{"formula": "Th2S3-type Ti₂O₃", "case": "substitutional Hf impurity at the Ti site (site 2 of 2), 1/16 substitution", "xc": "r2SCAN meta-GGA", "calculated energy gap between occupied and unoccupied states [eV]": 0.181}
{"formula": "orthorhombic Si₄CGe₃", "sg": "Pmm2", "case": "neutral Si monovacancy (next to 4 Ge), periodic cell with 32 atoms", "xc": "HSE06 hybrid DFT", "calculated energy gap between occupied and unoccupied states [eV]": 0.058}
{"formula": "Rb2LiAsO4", "sg": "Cmc21", "case": "F substituting for O (site 3 of 3), 1 in 24", "xc": "optB88-vdW", "calculated energy gap between occupied and unoccupied states [eV]": 0.694}
{"formula": "trigonal YPdAs", "sg": "P31m", "xc": "HSE06 hybrid DFT", "calculated energy gap between occupied and unoccupied states [eV]": 0.060}
{"formula": "trigonal In₃Ga₃As₂Sb₄", "sg": "P3m1", "case": "substitutional Al impurity at the In site (site 1 of 3), 1/9 substitution", "xc": "HSE06 hybrid DFT", "calculated energy gap between occupied and unoccupied states [eV]": 0.088}
{"formula": "vysotskite (PdS)", "case": "substitutional Br impurity at the S site, 1/16 substitution", "xc": "SCAN+rVV10", "calculated energy gap between occupied and unoccupied states [eV]": 0.000}
{"formula": "MgVSiO5", "sg": "Cc", "case": "neutral Mg vacancy, 32-atom cell", "xc": "HSE06 hybrid DFT", "calculated energy gap between occupied and unoccupied states [eV]": 1.153, "M_tot per cell [μB]": 2, "largest local magnetic moment (spin contribution) [μB]": 0.799}
{"formula": "trigonal ordered Cd₀.₁₂₅Zn₀.₈₇₅O", "sg": "P3m1", "case": "substitutional La impurity at the Cd site, 1/4 substitution", "xc": "HSE06 hybrid DFT", "calculated energy gap between occupied and unoccupied states [eV]": 0.000}